compound	symmetry	case	theory	remark	surface energy [J/m2]
rhombohedral W$_7$Cr$_6$	R$\bar{3}$m	(10$\bar{1}$1) facet, t$_{film}$ = 8.2 Å	r²SCAN	-	3.52
trigonal CsKNaP	P$\bar{3}$m1	(10$\bar{1}$0) facet, t$_{film}$ = 4.5 Å	PBEsol	-	0.23
tetragonal SrCa$_2$Zn$_2$	I4/mmm	(1 0 0) facet, t$_{film}$ = 4.9 Å	HSE06	doubtful: it includes the strain energy of another functional's geometry	0.42
cubic TaV$_2$Ru	F$\bar{4}$3m	(1 1 0) facet, t$_{film}$ = 8.6 Å	r2SCAN+SOC	doubtful: it includes the strain energy of another functional's geometry	2.89
rhombohedral Cu$_7$Al	R$\bar{3}$m	(11$\bar{2}$0) facet, t$_{film}$ = 5.2 Å	LDA	doubtful: it includes the strain energy of another functional's geometry	1.80
PtNi2Si4	R-3m	(11-20) surface, 9.2 Å film	HSE06	doubtful: it includes the strain energy of another functional's geometry	1.61
hexagonal Mg$_3$Ir$_2$PtIn$_3$	P$\bar{6}$2m	(10$\bar{1}$0) facet, t$_{film}$ = 6.6 Å	r2SCAN+SOC	doubtful: it includes the strain energy of another functional's geometry	1.28
Ba3AuAg3	C2/m	(001) surface, 15.9 Å film	SevenNet-0 (machine-learned potential)	-	0.29
tetragonal SrYGa$_4$	I$\bar{4}$m2	(1 0 0) facet, t$_{film}$ = 4.2 Å	PBEsol	-	1.05
PdPS	P213	(001) surface, 14.5 Å film	PBEsol	-	0.53
tetragonal Y$_2$Sc$_2$Ge$_2$N	I4/mmm	(1 0 0) facet, t$_{film}$ = 8.5 Å	PET-OMAD-S (machine-learned potential)	-	1.40
tetragonal Sc$_5$GeTe$_4$	I4/m	(1 0 0) facet, t$_{film}$ = 9.1 Å	r²SCAN	-	0.82
monoclinic La$_2$CrO$_6$	C2/c	(0 0 1) facet, t$_{film}$ = 8.0 Å	SevenNet-l3i5 (machine-learned potential)	-	0.54
triclinic Ag$_7$Cu$_2$	P$\bar{1}$	(1 0 0) facet, t$_{film}$ = 4.8 Å	HSE06	doubtful: it includes the strain energy of another functional's geometry	1.01
LiI	Fm-3m	(110) surface, 4.2 Å film	r²SCAN	-	0.15
double perovskite Ca$_2$FeOsO$_6$	P2$_1$/c	(0 1 0) facet, t$_{film}$ = 11.0 Å	PBEsol	doubtful	1.26